Simulation summary

bare Ru(0001) surface, Si atom (bonded to O and 3 C) of intact adsorbed SiMe3(OMe), θ = 0.99 nm⁻² by r2SCAN ΔSCF on r2SCAN+rVV10 geometries (remark: not checked against measurements; the hole is probably overscreened in this small cell) → core-level Si 2p3/2 binding-energy shift (relative to Si bonded to O and 3 C in gaseous SiMe3(OMe), after adding the adsorbate-free surface's work function) 0.09 eV, final-state (screening) part of the Si 2p3/2 shift (relative to Si bonded to O and 3 C in gaseous SiMe3(OMe), after adding the adsorbate-free surface's work function) -1.81 eV
α-cristobalite SiO2(101) with 4.9 Q³ silanols/nm², Si atom (in C4H11OSi; bonded to O and 2 C, and to O of the surface) of the adsorbed product of the step O-H* + SiMe3(OEt) → O-SiMe2(OEt)* + CH4, θ = 0.61 nm⁻² by PBEsol ΔSCF on r2SCAN+rVV10 geometries (remark: not checked against measurements; the product may have lower forms) → core-level Si 2p3/2 binding-energy shift (relative to Si bonded to O and 3 C in gaseous SiMe3(OEt)) 1.27 eV